compound & space group & case & method & remark & result \\
\hline
single Ge vacancy in the near-interface region of SiO$_{2}$ on (001)-oriented Ge & - & 7.7 Å into the Ge from interface 1, Ge coordination 4 & HSE06 & one site in one model & total spin magnetization in charge state 0 0.00 Bohr magnetons; minimum Ge–Ge distance across the vacancy (q = 0) 3.20 Å \\
adsorbed SiH$_{2}$F$_{2}$ on Si/Ti-terminated Ti$_{5}$Si$_{3}$(0001) & - & - & detailed balance with unit sticking on RPBE//rev-vdW-DF2 & the same calculation in rev-vdW-DF2 missed its lab check on binding energies; the program warned about an electronic state & log10 of the desorption rate constant in s⁻¹ at 200 °C 1.3; log10 of the desorption rate constant in s⁻¹ at 300 °C 4.1; log10 of the desorption rate constant in s⁻¹ at 400 °C 6.0 \\
all-amorphous HfO$_{2}$-on-SiO$_{2}$ stack & - & O atom (bonded to 2 Si at 1.69 to 1.71 Å and 1 Hf at 2.40 Å; 3.3 Å from the defect's centre; 1.5 Å into the amorphous SiO2 from the interface) at interstitial O (charge -2; 1.4 Å into the amorphous SiO2 from the interface) in a stack & r2SCAN ΔSCF on HSE06 geometries & atoms' shifts narrowly missed their lab check; one small model of the interface; includes a wider rearrangement of the stack; includes this model's interface dipole & O 1s binding energy shift relative to the average inside the defect-free amorphous HfO$_{2}$ 1.82 eV \\
4H-SiC(000$\bar{1}$) with a full H monolayer on the surface C atoms, after 1.0 nm⁻² of the H have been replaced by Cl & - & lateral cell area of 0.98 nm² & r2SCAN+rVV10 & on the hexagonally stacked one of this polytype's two terraces; this method missed its lab check on level shifts & ΔE$_{vac}$ vs. the unmodified surface (referenced to the potential deep in the slab) 0.47 eV \\
interstitial H near the interface of amorphous SiO2 on monolayer MoS2 & - & 0.4 Å into the monolayer MoS2 from interface 1, bonded to 1 O at charge +1, bonded to 1 H at charge -1 & HSE06+D3(BJ) & one site in one model; a metastable level; the defect moves or rebonds away from this site; its depth differs with its charge; this method missed its lab check & energy separation from the monolayer MoS$_{2}$ VBM up to the (0/-1) transition level 1.50 eV; (0/-1) charge transition level relative to the monolayer MoS$_{2}$ CBM, measured downward 0.62 eV; defect level (0/-1) above E$_{V}$ of a-SiO$_{2}$ 4.20 eV; CTL (0/-1) depth below the a-SiO$_{2}$ CBM 3.27 eV \\
Re at the Σ5 (001) twist boundary in face-centred cubic Rh & - & solute coverage of one atom per 0.72 nm² & RPBE & the same calculation in r2SCAN missed its lab check & E$_{seg}$ at the most favorable segregation site, relative to a substitutional site in bulk Rh (negative if bound) -0.13 eV \\
beta-gallium oxide & C2/m, No. 12 & $\mathrm{Hg_{Ga}}$, charge +1, spin 1, on the Ga site with 6 O at a mean 2.00 Å, about Cs symmetry, nucleus: O with 2 Ga at 1.86 to 1.97 Å and 1 Hg at 2.15 Å, 2.15 Å from the atom with the most spin, mean of 2 alike & HSE06 & - & ¹⁷O principal hyperfine coupling constant (smallest in magnitude) 4.49 MHz; oxygen-17 hyperfine interaction tensor eigenvalue with the middle absolute value 4.96 MHz; largest-magnitude principal value of the ¹⁷O hyperfine tensor -78.3 MHz; core-polarization contribution to the ¹⁷O isotropic hyperfine coupling constant 23.5 MHz \\
gallium antimonide & - & $\mathrm{H_{i}}$, charge +1, C3v symmetry, local vibrational mode: the highest of 2, mainly a stretch of Sb-H & r2SCAN & rough, as the stretch pulls hard on its neighbours & change in harmonic wavenumber upon deuteration at the defect's H site -518.7 cm^-1; harmonic isotopic frequency ratio ω_H/ω$_{D}$ (D substituted for the H atom of the defect) 1.411 \\
hydroxylated anatase TiO2(001), with 4.7 terminal OH per nm² & - & C atom (in C4H10AlO; bonded to 3 H and Al) of the adsorbed product of the step O-H* + AlMe2(OiPr) → O-AlMe(OiPr)* + CH4, coverage 0.78 per nm² & r2SCAN ΔSCF on r2SCAN+rVV10 geometries & not checked against measurements; the real surface's full reconstruction is left out; the product may have lower forms & C 1s CLS (reference: C bonded to 3 H and Al in AlMe2(OiPr) gas) -0.96 eV; initial-state part of the C 1s shift (relative to C bonded to 3 H and Al in gaseous AlMe2(OiPr)) 0.03 eV; final-state (screening) component of the C 1s core-level shift relative to C bonded to 3 H and one Al neighbour in gaseous dimethylaluminium isopropoxide -0.99 eV \\
3-atom Nb cluster on the bare m-HfO$_{2}$($\bar{1}$11) surface & - & not reacted with the substrate & r2SCAN+rVV10 & this method missed its lab check; the heaped form may be barely stable, or a saddle & heaped or upright minus flat-lying energy difference 2.09 eV \\
bulk PdCl2 & Pnnm & etch reaction PdCl2(s) + 2 Hacac(g) → Pd(acac)2(g) + 2 HCl(g) & r2SCAN+rVV10 & - & ΔE$_{rxn}$ per atom removed (overall reaction) 1.53 eV \\
initially bare β-Si$_{3}$N$_{4}$(10$\bar{1}$0) surface at an adsorbed H coverage of 9.1 nm⁻² & - & removal of one surface atom as NH3(g), lateral cell area of 1.32 nm² & r2SCAN+rVV10 & not checked against measurements; a rebuilt layer, which a real surface needn't reach; an upper bound & energy required for removal at the least strongly held site found, any ligands being taken from the surface 6.61 eV \\